{"formula": "Co5Si", "sg": "P4/mmm", "case": "(112) surface", "xc": "r²SCAN", "surface energy [J/m2]": 2.18}
{"formula": "Cd2GeS4", "sg": "I-4", "case": "(213) facet", "xc": "r²SCAN", "surface energy [J/m2]": 0.56}
{"formula": "Li2MgSiTe4", "sg": "I-4", "case": "(211) facet", "xc": "r2SCAN+rVV10", "surface energy [J/m2]": 0.49}
{"formula": "Bi6Sc5IrTe6O36", "sg": "P321", "case": "(01-12) facet", "xc": "r²SCAN", "surface energy [J/m2]": 0.91}
{"formula": "α-zinc phosphide", "sg": "P42/nmc", "case": "(201) facet", "xc": "r²SCAN", "remark": "perhaps lowered by a distortion", "surface energy [J/m2]": 0.59}
{"formula": "lanthanum rhodium silicide (LaRh2Si2)", "sg": "I4/mmm", "case": "(001) facet", "xc": "r²SCAN", "surface energy [J/m2]": 1.36}
{"formula": "Er2RhSi3", "sg": "Fddd", "case": "(011) surface", "xc": "r2SCAN+rVV10", "surface energy [J/m2]": 1.49}
{"formula": "Ga16AlSn7O39F", "sg": "Pm", "case": "(021) facet", "xc": "r²SCAN", "surface energy [J/m2]": 1.00}
{"formula": "Sc2CO", "sg": "I41/amd", "case": "(101) facet", "xc": "r²SCAN", "surface energy [J/m2]": 1.65}
{"formula": "gallium vanadium fluoride (GaVF5)", "sg": "C2/c", "case": "(001) facet", "xc": "r2SCAN+U", "surface energy [J/m2]": 0.61}
{"formula": "michenerite (BiPdTe)", "case": "(210) facet", "xc": "r²SCAN", "surface energy [J/m2]": 0.55}
{"formula": "CsPb", "sg": "I41/acd", "case": "(100) surface", "xc": "r2SCAN+rVV10", "remark": "perhaps lowered by a distortion", "surface energy [J/m2]": 0.26}